According to r2SCAN+U, inverse trirutile Cr2WO6 in P42/mnm (at 600 K) has a frequency ω at which the normalized cumulative κL of 100 nm grains reaches 50% of 106 1/cm and a frequency ω at which the normalized cumulative κL of 100 nm grains reaches 90% of 306 1/cm. At the r2SCAN+rVV10 level, HfS8Zr3 in R-3m (at 300 K) shows a frequency ω at which the normalized cumulative κL of 100 nm grains reaches 50% of 57 1/cm and a frequency ω at which the normalized cumulative κL of 100 nm grains reaches 90% of 152 1/cm. According to DFT-r2SCAN, GaS5ScSr2 in Cmc21 (at 600 K) has a frequency ω at which the normalized cumulative κL of 100 nm grains reaches 50% of 60 1/cm and a frequency ω at which the normalized cumulative κL of 100 nm grains reaches 90% of 167 1/cm. At the r2SCAN+rVV10 level, Cu2CdSnTeSe3 in Cm (at 300 K) shows a frequency ω at which the normalized cumulative κL of 100 nm grains reaches 50% of 36 1/cm and a frequency ω at which the normalized cumulative κL of 100 nm grains reaches 90% of 86 1/cm. At the r2SCAN+U level, MnCr2SnO6 in R3 (at 300 K) shows a frequency ω at which the normalized cumulative κL of 100 nm grains reaches 50% of 100 1/cm and a frequency ω at which the normalized cumulative κL of 100 nm grains reaches 90% of 234 1/cm. According to r2SCAN+rVV10, As2Te5 in C2/m (at 300 K) has a frequency ω at which the normalized cumulative κL of 100 nm grains reaches 50% of 44 1/cm and a frequency ω at which the normalized cumulative κL of 100 nm grains reaches 90% of 133 1/cm. At the r2SCAN+rVV10 level, Ba2ScAlTe5 in Cmc21 (at 600 K) shows a frequency ω at which the normalized cumulative κL of 100 nm grains reaches 50% of 38 1/cm and a frequency ω at which the normalized cumulative κL of 100 nm grains reaches 90% of 102 1/cm. According to DFT-r2SCAN, Ge3O8Zn2 in C2/m (at 600 K) has a frequency ω at which the normalized cumulative κL of 100 nm grains reaches 50% of 84 1/cm and a frequency ω at which the normalized cumulative κL of 100 nm grains reaches 90% of 328 1/cm. According to r2SCAN+U, CrF6NaTl2 in Fm-3m (at 300 K) has a frequency ω at which the normalized cumulative κL of 100 nm grains reaches 50% of 38 1/cm and a frequency ω at which the normalized cumulative κL of 100 nm grains reaches 90% of 257 1/cm. At the DFT-r2SCAN level, samarium hydroxide sulfate (Sm(SO4)(OH)) in P21/c (at 300 K) shows a frequency ω at which the normalized cumulative κL of 100 nm grains reaches 50% of 63 1/cm and a frequency ω at which the normalized cumulative κL of 100 nm grains reaches 90% of 181 1/cm. At the DFT-r2SCAN level, KNaO6V2 in C2/c (at 300 K) shows a frequency ω at which the normalized cumulative κL of 100 nm grains reaches 50% of 77 1/cm and a frequency ω at which the normalized cumulative κL of 100 nm grains reaches 90% of 766 1/cm. At the DFT-r2SCAN level, As2CuYZn in P3m1 (at 300 K) shows a frequency ω at which the normalized cumulative κL of 100 nm grains reaches 50% of 54 1/cm and a frequency ω at which the normalized cumulative κL of 100 nm grains reaches 90% of 122 1/cm. At the DFT-r2SCAN level, β-FeB in Pnma (at 300 K) shows a frequency ω at which the normalized cumulative κL of 100 nm grains reaches 50% of 164 1/cm and a frequency ω at which the normalized cumulative κL of 100 nm grains reaches 90% of 228 1/cm. According to DFT-r2SCAN, Ge2MgO6Zn in C2/c (at 600 K) has a frequency ω at which the normalized cumulative κL of 100 nm grains reaches 50% of 75 1/cm and a frequency ω at which the normalized cumulative κL of 100 nm grains reaches 90% of 307 1/cm. At the DFT-r2SCAN level, AgBa3BiO6 in R-3c (at 300 K) shows a frequency ω at which the normalized cumulative κL of 100 nm grains reaches 50% of 58 1/cm and a frequency ω at which the normalized cumulative κL of 100 nm grains reaches 90% of 238 1/cm. At the DFT-r2SCAN level, BiKO2 in C2/c (at 300 K) shows a frequency ω at which the normalized cumulative κL of 100 nm grains reaches 50% of 41 1/cm and a frequency ω at which the normalized cumulative κL of 100 nm grains reaches 90% of 349 1/cm.